Computed values

[vdW-DF3-opt2] Ba2Pd6GaAs (R-3m, rhombohedral): theoretical band gap = 0.00 eV